First-principles data

[PBEsol+D3(BJ)] ordered HgS0.6Se0.4 (C2), Cl on the S site (site 2 of 2), dopant: Cl, 16.7%: theoretical highest occupied to lowest unoccupied eigenvalue gap = 0.000 eV